First-principles data

compound & symmetry & functional & theoretical electronic band gap [eV] \\
\hline
In5P2As2Sb & Cm & HSE06 & 0.41 \\